Computed values

hybrid DFT (HSE06) gives Si substituting for C (Si_C) (next to 3 Nb and 3 Ta) in Hf2Ta3Nb2C7 (space group R-3m, rhombohedral) (with 4.76% silicon) an electronic DOS in a window of about ±0.4 eV centered on the Fermi energy of 0.244 states/eV per atom.

DFT (r2SCAN) gives the (100) surface of SrCuGa2Al (space group I-4m2, tetragonal) (6.3 Å thick film) a surface energy per unit area of 1.05 J/m².

hybrid DFT (HSE06) predicts that Ba substituting for Sr in Sr2ScPd7P3 (space group I-4m2) (1 in 4) has a substitution energy of 0.46 eV.

DFT (PBEsol) predicts that the (11-20) surface of InVSe2 (space group P-6m2, hexagonal) (8.2 Å thick film) has a surface energy per unit area of 0.96 J/m².

r2SCAN+rVV10 predicts that In substituting for Ge (In_Ge) (site 2 of 2) in La5Ge2Sb (space group Fmmm, orthorhombic) (1 out of 8) has an electronic DOS in a window of about ±0.4 eV centered on the Fermi energy of 1.023 states/eV per atom.

DFT (PBEsol) predicts that Ba2BiSbO6 (space group C2/m, monoclinic) has a strong-absorption onset (α = 10 μm⁻¹) of 2.735 eV, a reflectivity at 589 nm of 20.07 %, a n(589 nm) of 2.623, an imaginary part of the refractive index at 589 nm of 0.000, a n(193 nm) of 2.136 and an imaginary part of the refractive index at 193 nm of 1.119.

hybrid DFT (HSE06) predicts that the (010) surface of Ti2Ta2Zn (space group Fmmm) (4.3 Å film) has a WF of 4.27 eV.

DFT (PBEsol) gives Ni9PbGe2 (space group P-3m1, trigonal) a bulk modulus B_0 of 200 GPa.

hybrid DFT (HSE06) predicts that the (001) surface of Pb2SeO4F2 (space group C2/c, monoclinic) (8.3 Å thick film) has an electron affinity χ of 1.92 eV.

RS-DDH predicts that Ga substituting for Mg (Ga_Mg) (site 1 of 2) in Mg3MoN4 (space group Pmn21, orthorhombic) (1 out of 12) has a calculated largest gap near E_F of 3.467 eV, a net μ_spin per cell of 1 μ_B and a largest on-site spin moment of 0.278 μ_B.

r2SCAN+rVV10 predicts that Hf2PdAl3 (space group P63/mmc, hexagonal) has an electronic DOS in a window of about ±0.4 eV centered on the Fermi energy of 0.737 states/eV per atom.

DFT (r2SCAN) predicts that CoS (space group P-3m1, trigonal) has a lattice parameter along the a axis of 3.298 Å and a c-axis length of 5.232 Å.

DFT (r2SCAN) predicts that ordered Pt3Si0.25Ge0.75 (space group P-42m, tetragonal) has a heat of formation of -0.35 eV atom⁻¹.

DFT (r2SCAN) gives RbNa2AsO4 (space group I222) a calculated energy band gap of 4.29 eV.

DFT (r2SCAN) gives the (111) surface of MgGa3 (space group Pm-3m, cubic) (9.5 Å thick film) (remark: doubtful) a surface energy per unit area of 0.54 J/m².

mBJ gives Na substituting for Ge (Na_Ge) in half-Heusler TiPtGe (1 out of 8) (remark: doubtful: the moment doesn't fit the electron count, so bands are partly filled on this k-mesh) a net μ_spin per cell of 1.667 μ_B and a largest on-site spin moment of 0.431 μ_B.

DFT (LDA) predicts that the (010) surface of Mg3In2Ga (space group Cmmm, orthorhombic) (13.6 Å thick film) (remark: doubtful) has an electronic DOS in a window of about ±0.2 eV centered on the Fermi energy of 0.404 states/eV per atom.

hybrid DFT (HSE06) gives a (100) surface slab of MgPtIn (approximately 14 Å thick, with Al on the outermost In sites) a calculated energy band gap of 0.00 eV.

SevenNet-0 (machine-learned potential) predicts that Ge substituting for Al (site 1 of 2) in Al (space group P4132) (1 in 40) has a substitution energy of 0.26 eV.

PET-MAD-S 1.6 (machine-learned potential) predicts that NbW4Mo (space group Amm2, orthorhombic) has a heat of formation of -0.03 eV atom⁻¹.

DFT (PBEsol) predicts that the (001) surface of Rb2TcBr2I4 (space group C2/m, monoclinic) (6.3 Å thick film) has an electronic DOS in a window of about ±0.2 eV centered on the Fermi energy of 1.395 states/eV per atom.

r2SCAN+rVV10 gives the (100) surface of NiZrGeAs (space group P4/nmm, tetragonal) (5.6 Å thick film) an electronic DOS in a window of about ±0.2 eV centered on the Fermi energy of 0.846 states/eV per atom.

hybrid DFT (HSE06) gives Mg2Nb2O7 (space group C2/m, monoclinic) a heat of formation of -2.80 eV atom⁻¹.

DFT (LDA) gives Pb substituting for Al (Pb_Al) (next to 4 P) in ordered AlP0.75As0.25 (space group Pmm2, orthorhombic) (1 out of 16) (remark: doubtful: the moment doesn't fit the electron count, so bands are partly filled on this k-mesh) a calculated largest gap near E_F of 0.890 eV and a calculated electronic gap between occupied and empty levels of 0.000 eV.

DFT (PBEsol) gives the (010) surface of ordered MoSi0.5Ge1.5 (space group Cm, monoclinic) (9.8 Å thick film) a calculated energy band gap of 0.00 eV.

DFT (r2SCAN) gives Pt substituting for Ni (Pt_Ni) in ZrNiB4 (space group Cmmm, orthorhombic) (1 out of 4) an electronic DOS in a window of about ±0.4 eV centered on the Fermi energy of 0.283 states/eV per atom.

DFT (PBEsol) gives I substituting for Se (I_Se) in Cs2AgNbSe4 (space group C2/c, monoclinic) (1 out of 16) a substitution energy of 0.87 eV.

hybrid DFT (HSE06) predicts that ordered Sn0.25Ge0.75O2 (space group Pmmm, orthorhombic) has a calculated largest gap near E_F of 3.131 eV and a calculated electronic gap between occupied and empty levels of 3.131 eV.

SevenNet-l3i5 (machine-learned potential) gives Cl substituting for O (Cl_O) in infinite-layer CaCuO2 (1 out of 16) a substitution energy of 1.83 eV.

r2SCAN+D3(BJ) predicts that C substituting for O (C_O) (4-fold site) in BaNb4O6 (space group Cmmm, orthorhombic) (1 out of 18) (remark: doubtful: it includes the strain energy of another functional's geometry) has a substitution energy of 5.07 eV.

DFT (PBEsol) predicts that a (100) surface slab of AuIn8Bi2 (about 8 Å thick, orientation given in the ordered crystal's axes, with tin in place of the outermost indium) has a WF of 4.15 eV.

PET-OMAD-S (machine-learned potential) predicts that the (10-11) surface of Hf2C (space group R-3m) (11.1 Å film) has a surface energy per unit area of 2.21 J/m².